{"formula": "amorphous HfO2 with 6.7 OH/nm²", "case": "tris(methylcyclopentadienyl)yttrium adsorbed on a full inhibitor layer of butanethiol (bound by BuSH + OH* → C4H9S* + H2O; 3.3 per nm²), less one molecule per cell,, cell footprint 1.19 nm²", "xc": "transition-state theory on rev-vdW-DF2//r²SCAN+rVV10", "remark": "not checked against measurements; one patch of a glass that a learned potential made; with estimated vibrations", "Arrhenius activation energy of molecular desorption (250 °C) [eV]": 1.20, "log10 of the rate constant of molecular desorption in s⁻¹ (150 °C)": 5.5, "log10 of the rate constant of molecular desorption in s⁻¹ (250 °C)": 8.2, "log10 of the rate constant of molecular desorption in s⁻¹ (350 °C)": 10.1}
{"formula": "bare TiN(100)", "case": "MoO2Cl2 adsorbed on a full inhibitor layer of butylamine (bound by BuNH2 → C4H10N* + ½ H2; 5.6 per nm²), less one molecule per cell,, 1.78 nm² cell", "xc": "transition-state theory on optB88-vdW//r²SCAN+rVV10", "remark": "not checked against measurements; with estimated vibrations", "Arrhenius activation energy of molecular desorption (400 °C) [eV]": 4.40, "log10 of the rate constant of molecular desorption in s⁻¹ (250 °C)": -23.4, "log10 of the rate constant of molecular desorption in s⁻¹ (400 °C)": -13.9, "log10 of the rate constant of molecular desorption in s⁻¹ (550 °C)": -7.9}